We ran r²SCAN+rVV10 on Co₃TlS₅ [P2₁/m] and found that its E_form is -0.50 eV per atom.
We ran r²SCAN on Li₃SbO₆H₆Cl₂ [R3̄m] and found that its E_form is -1.49 eV per atom.
We ran r²SCANh on wolframite InTaO4 [P2/c] and found that its E_form is -2.65 eV per atom.
When Ti₂MnN₃ [P3̄m1] is calculated with r²SCAN, the E_form is -1.47 eV per atom.
When CaHg₂Cd₂O₅HCl [C2/m] is calculated with r²SCAN+rVV10, the E_form is -1.33 eV per atom.
We ran r²SCAN on GaCdMgLiO₄ [P2/m] and found that its E_form is -2.08 eV per atom.
We ran r²SCAN on millerite (NiS) (without spin polarization) and found that its E_form is -0.45 eV per atom. Measurements on NiS (millerite, R3m) find a formation enthalpy of -82 kJ/mol (298.15 K).
When GaZnGeN₃ [Cc] is calculated with HSE06, the E_form is -0.35 eV per atom.
When Al₂Ga₄AuAg₂Li₃O₁₂ [C2/m] is calculated with r²SCAN, the E_form is -2.04 eV per atom.
When BiS₂ [C2/m] is calculated with r²SCAN+rVV10, the E_form is -0.37 eV per atom.
We ran r²SCAN+rVV10 on Ac₂SbN [P4/nmm] and found that its E_form is -1.49 eV per atom.
We ran r²SCAN on TaLaO₄ [P2/c] and found that its E_form is -3.53 eV per atom.
When Co₃Sc₂Si₅ [C2/c] is calculated with r²SCAN, the E_form is -0.68 eV per atom.
When In₂Sc₂Au₃AgO₈ [C2/m] is calculated with r²SCAN, the E_form is -1.82 eV per atom.
We ran r²SCAN on pure-silica zeolite RHO (SiO₂) and found that its E_form is -3.00 eV per atom. In experiments on SiO2 (phase not stated), the formation enthalpy is -217.7 kcal/mol, or -3.147 eV/atom (298 K, crystalline).
We ran r²SCAN+rVV10 on SnMg₃₀Se₃₂ [Pm3̄m] and found that its E_form is -1.40 eV per atom.
When K3NaCu4Se4 [Pmm2] is calculated with optB86b-vdW, the E_form is -0.62 eV per atom.
When Sn₅Mg₂Te₈ [P3̄m1] is calculated with r²SCAN, the E_form is -0.43 eV per atom.
When Sn₄Ga₅Sc₁₅ [Cmcm] is calculated with r²SCAN, the E_form is -0.67 eV per atom.
We ran r²SCAN on AuCu₄Ca₅N₅ [P4₂/m] and found that its E_form is -0.64 eV per atom.
We ran r²SCAN on BaGeC [R3̄m] and found that its E_form is -0.32 eV per atom.
When Sc₁₅K₇S₁₈ [R3̄] is calculated with r²SCAN+rVV10, the E_form is -1.86 eV per atom.
When Th₂CsAsP₂ [P3̄m1] is calculated with r²SCAN+rVV10, the E_form is -1.34 eV per atom.
We ran r²SCAN on Au₆Pd₅Mg [P3̄m1] and found that its E_form is -0.24 eV per atom.
When hexagonal WSi₂ [P6₂22] is calculated with HSE06, the E_form is -0.30 eV per atom. Measurements on WSi2 (tetragonal, I4/mmm) find a formation enthalpy of -91.5 kJ/mol.
We ran HSE06 on Nb₂Sn₂O₇ [Pbcn] and found that its E_form is -2.20 eV per atom.
When SbSeCl [P3m1] is calculated with r²SCAN+D4, the E_form is -0.60 eV per atom.
We ran r²SCAN+rVV10 on HfICl₂ [Pmmn] and found that its E_form is -1.67 eV per atom.
We ran r²SCAN on SnTi₂B₃ [P3̄m1] and found that its E_form is -0.83 eV per atom.
We ran r²SCAN+rVV10 on Sr3N8 [P4/mmm] and found that its E_form is -0.53 eV per atom.
We ran r²SCAN on Ga₅PdPa [P4/mmm] and found that its E_form is -0.48 eV per atom.
When TcLiP [P4/nmm] is calculated with r²SCAN, the E_form is -0.57 eV per atom.